First-principles data

formula & space group & case & functional & remark & result \\
\hline
COOH adsorbed on O-precovered Mo(110) with 10.7 O atoms per nm² & - & slab area 1.12 × 10⁻¹⁴ cm² per cell & RPBE//rev-vdW-DF2 & the same calculation in rev-vdW-DF2 missed its lab check on clean surfaces; the layer has a lower arrangement that the search missed & formation energy (against H2O(g), CH4(g) and H2(g)) 1.70 eV; change in adsorption energy from the clean surface (positive if weaker) 0.16 eV \\
non-crystalline SiO$_{2}$ with 4.1 surface OH groups per square nanometer & - & reaction O-H* + Ru(EtCp)2 → O-Ru(EtCp)* + EtCpH (Ru(EtCp)2 = bis(ethylcyclopentadienyl)ruthenium) at a full inhibitor layer of CF3COOH (bound by CF3COOH + OH* → C2O2F3* + H2O; 3.4 per nm²), 1.45 nm² of surface per supercell & rev-vdW-DF2//r2SCAN+rVV10 & not checked against measurements; a higher saddle may lie on the way; from a constrained structure, not a true saddle; one patch of a glass that a learned potential made; the slab has a lower form & transition-state energy (relative to the separated reactants) 2.93 eV \\
4H-SiC & P63mc & interstitial Co, in the lowest form on its migration path & GGA-PBEsol & not checked against measurements & relaxation volume (charge 0) 8.3 Å³ \\
an intermediate of the gas-phase ligand exchange TiBr4 + Al(N(CH3)2)3 → Ti(N(CH3)2)Br3 + Al(N(CH3)2)2Br & - & singlet, with both the old and the new bonds & ωB97X-D3(BJ) & - & entropy at 298 K and 1 bar relative to the separated reactants -186.2 J/(mol K); total Hirshfeld charge on the first reactant's atoms -0.06 e \\
bare copper(111) & - & reaction [C5H7O2]* + Hf(NMe2)4 → NMe2* + [C5H7O2]Hf(NMe2)3* (Hf(NMe2)4 = tetrakis(dimethylamido)hafnium) at a full inhibitor layer of acetylacetone (enol) (bound by Hacac → C5H7O2* + ½ H2; 2.7 per nm²), 1.48 nm² of surface per supercell & optB88-vdW//r2SCAN+rVV10 & not checked against measurements; a product has no bond to the surface, and might desorb & reaction energy (from the separated reactants to the adsorbed products) -1.88 eV \\
clean Ge(001)-(2×1) & - & reaction SiHCl3(g) → SiCl3* + H* (dissociative adsorption) at neighbouring atoms of two dimers in one row (bare Ge and bare Ge), slab model with a 2.56 nm² lateral cell & r2SCAN+rVV10 & not checked against measurements & adsorption energy before reaction (negative if bound) -0.42 eV; reaction energy (from the separated reactants to the product) -1.56 eV \\
CsCl-type MgAu & - & r2SCAN lattice parameters and atomic positions & r2SCAN + Boltzmann transport with a constant mean free path & this method missed its lab check & ordinary weak-field Hall coefficient at 295 K (negative if electron-like) -0.370 ×10⁻¹⁰ m³/C \\
1L-MoSe$_{2}$ on polar 1L-Ga$_{2}$Se$_{3}$ (α-In$_{2}$Se$_{3}$ type) & - & 2×2/√3×√3 interface, twist θ = 30°, polar sheet strained to commensurability, its P toward MoSe$_{2}$, contact on its CN = 4 side & rev-vdW-DF2 with spin-orbit coupling & not checked against measurements & valence band offset (MoSe2's edge minus the polar layer's) -0.315 eV; valence band edge of MoSe2 relative to the vacuum below the polar layer -6.467 eV \\
a-InGaZnO$_{4}$ at a low density of 5.24 g/cm³ & - & Zn atom (bonded to 4 O; 3.10 Å from the defect) at interstitial H (charge +1; as a hydroxyl; nearest metals Ga at 2.5 Å, Zn at 2.7 Å, In at 2.9 Å, Ga at 3.0 Å and In at 3.0 Å) & LAK on r2SCAN geometries & such values missed their lab check; a learned potential made the glass & quadrupole coupling C_Q of ⁶⁷Zn 26.9 MHz \\
(1,5-cyclooctadiene)(ethylcyclopentadienyl)iridium adsorbed on hydroxylated α-Al2O3(0001), with 15.3 bridging OH per nm² & - & associative (non-dissociative) adsorption at 0.73 nm⁻² & rev-vdW-DF2//r2SCAN+rVV10 & not checked against measurements & adsorption energy (negative if bound) -0.80 eV \\
MgAl$_{2}$O$_{4}$ spinel & Fd$\bar{3}$m & substitutional Cr impurity at the Mg site & HSE & - & distance from the Cr atom to its nearest neighbour, O (charge 0) 1.98 Å; displacement of the Cr atom from the lattice site (charge 0) 0.01 Å; distance from the Cr atom to its nearest neighbour, O (charge -1) 2.06 Å; displacement of the Cr atom from the lattice site (charge -1) 0.02 Å \\
clean (111) surface of iridium & - & surface Ir atom (bonded to 9 Ir, and to Ti of the adsorbate; 0.1 Å above the adsorbate-free surface's top heavy atom; one of 3 alike) beside the adsorbed product of the step TiCl3* → TiCl2* + Cl* (earlier: TiCl4 dissociates at its bond to Cl), areal coverage of 0.98 per square nanometer & RPBE ΔSCF on r2SCAN+rVV10 geometries & its lab check passed, but had no case like this; the product may have lower forms & core-level Ir 4f7/2 binding energy (from the Fermi level, calibrated to one measured line) 60.49 eV; core-level Ir 4f7/2 binding-energy shift (relative to the substrate's own line) -0.32 eV \\
gas-phase reaction ZrCp(OiPr)3 → ZrCp(OH)(OiPr)2 + propene & - & - & ωB97M(2)//PBE0-D3(BJ) & not checked against measurements & activation enthalpy at 298 K (one step) 263.4 kJ/mol \\
gas-phase reaction AsH2(NHtBu) → AsH2 + NHtBu & - & - & a collision-limit estimate on PBE0-D3(BJ) & not checked against measurements & log10 of an upper bound on the high-pressure rate constant in s⁻¹ (200 °C) -7.5; log10 of an upper bound on the high-pressure rate constant in s⁻¹ (300 °C) -2.9; log10 of an upper bound on the high-pressure rate constant in s⁻¹ (400 °C) 0.3 \\
LiSr$_{2}$Ge$_{3}$ & Pnnm & structure optimized with r2SCAN, axes chosen so that b > a > c & GGA-PBEsol & - & mean Fermi velocity 5.12 ×10⁵ m/s \\
single Ni atom on suspended single-layer 1H-NbS$_{2}$ with one V_S in the top face & - & - & r2SCAN+rVV10 on rev-vdW-DF2 geometries & this method missed its lab check; noisy, as this method makes the sheet falsely magnetic & binding energy (at its deepest site, against the free atom, positive if bound) 4.48 eV; energy relative to the free atom (at the transition state for passing through) -2.32 eV; energy relative to an adatom on the pristine sheet (at its deepest site) -0.32 eV; energy relative to an adatom on the pristine sheet (at the transition state for passing through) 1.85 eV \\